When Ni incorporated on the Li sublattice in wurtz-stannite CdLi<sub>2</sub>SiS<sub>4</sub> is calculated with r2SCAN with HSE06 band edges (remark: further charges may be stable), the unpaired electrons (charge +2) is 3, the unpaired electrons (charge +1) is 2, the unpaired electrons (charge 0) is 1 and the unpaired electrons (charge -1) is 0.00. We ran r2SCAN with HSE06 band edges on antisite N on the Al sublattice in AlGa<sub>3</sub>N<sub>4</sub> (No. 215) and found that its unpaired electrons (charge +2) is 0.00, its unpaired electrons (charge +1) is 1, its unpaired electrons (charge 0) is 0.00 and its unpaired electrons (charge -1) is 1. We ran r2SCAN with HSE06 band edges on the O self-interstitial in CaGeO<sub>3</sub> (No. 2) and found that its unpaired electrons (charge +1) is 1, its unpaired electrons (charge 0) is 0.00 and its unpaired electrons (charge -2) is 0.00. When a Pa monovacancy in PaRbS<sub>3</sub> (No. 221) is calculated with r2SCAN+rVV10 with HSE06 band edges, the unpaired electrons (charge +1) is 0.00, the unpaired electrons (charge 0) is 1, the unpaired electrons (charge -1) is 0.00 and the unpaired electrons (charge -5) is 0.00. We ran r2SCAN with HSE06 band edges on a Mg monovacancy in V<sub>2</sub>MgAg<sub>2</sub>BaO<sub>8</sub> (No. 147) and found that its unpaired electrons (charge +2) is 0.00, its unpaired electrons (charge +1) is 1, its unpaired electrons (charge 0) is 2, its unpaired electrons (charge -1) is 1 and its unpaired electrons (charge -2) is 0.00. When a B monovacancy in LiGeBO<sub>4</sub> (No. 82) is calculated with r2SCAN with HSE06 band edges (remark: further charges may be stable), the unpaired electrons (charge +3) is 0.00, the unpaired electrons (charge +1) is 0.00, the unpaired electrons (charge 0) is 1, the unpaired electrons (charge -2) is 1 and the unpaired electrons (charge -3) is 0.00. We ran r2SCAN with HSE06 band edges on the Zn self-interstitial in trirutile Ta<sub>2</sub>ZnO<sub>6</sub> (remark: further charges may be stable) and found that its unpaired electrons (charge +2) is 0.00 and its unpaired electrons (charge +1) is 1. We ran r2SCAN+rVV10 with HSE06 band edges on Ni incorporated on the Mg sublattice in MgSr<sub>2</sub>Sb<sub>2</sub> (No. 36) and found that its unpaired electrons (charge 0) is 2 and its unpaired electrons (charge -1) is 1. When Fe incorporated on the In sublattice in CuPt-ordered In<sub>2</sub>AsP (site 3a at 0 0 0.5) is calculated with r2SCAN+rVV10 with HSE06 band edges, the unpaired electrons (charge 0) is 5 and the unpaired electrons (charge -1) is 4. We ran r2SCAN with HSE06 band edges on the Ag self-interstitial in Ta<sub>4</sub>Ag<sub>2</sub>O<sub>11</sub> (No. 167) and found that its unpaired electrons (charge +2) is 1, its unpaired electrons (charge +1) is 0.00 and its unpaired electrons (charge -1) is 0.00. We ran r2SCAN with HSE06 band edges on Na incorporated on the Ta sublattice in B-Ta<sub>2</sub>O<sub>5</sub> and found that its unpaired electrons (charge 0) is 0.00, its unpaired electrons (charge -1) is 1, its unpaired electrons (charge -2) is 0.00 and its unpaired electrons (charge -4) is 0.00. We ran r2SCAN+rVV10 with HSE06 band edges on Cr incorporated on the Cu sublattice in chalcostibite-type CuSbSe<sub>2</sub> and found that its unpaired electrons (charge +1) is 4 and its unpaired electrons (charge 0) is 5. We ran r2SCAN with HSE06 band edges on Cl incorporated on the O sublattice in yttrium aluminium monoclinic (Al<sub>2</sub>Y<sub>4</sub>O<sub>9</sub>) (site 4e at 0.08 0.51 0.39) and found that its unpaired electrons (charge +1) is 0.00, its unpaired electrons (charge 0) is 1 and its unpaired electrons (charge -1) is 0.00. When an O monovacancy in β-Ca<sub>2</sub>SiO<sub>4</sub> (site 4e at 0.15 0.17 0.14) is calculated with r2SCAN with HSE06 band edges, the unpaired electrons (charge +2) is 0.00, the unpaired electrons (charge 0) is 0.00 and the unpaired electrons (charge -1) is 1. We ran r2SCAN with HSE06 band edges on Ni incorporated on the Mg sublattice in 6H-perovskite MgBa<sub>3</sub>Sb<sub>2</sub>O<sub>9</sub> and found that its unpaired electrons (charge +2) is 0.00, its unpaired electrons (charge 0) is 2 and its unpaired electrons (charge -4) is 2. When N incorporated on the O sublattice in TaGaSrO<sub>5</sub> (No. 15) (site 8f at 0.1 0.2 0.6) is calculated with r2SCAN with HSE06 band edges, the unpaired electrons (charge +3) is 0.00, the unpaired electrons (charge +2) is 1, the unpaired electrons (charge +1) is 0.00, the unpaired electrons (charge 0) is 1 and the unpaired electrons (charge -1) is 0.00.